## LiTaO2 (space group P63/mmc, hexagonal), (11-20) surface plane, 5.8 Å film
TASK results
ionization energy: 2.28 eV

## ordered In0.5GaAl0.5O3 (space group R-3, rhombohedral), (11-20) surface plane, 10.3 Å film
HSE03 results
ionization energy: 8.23 eV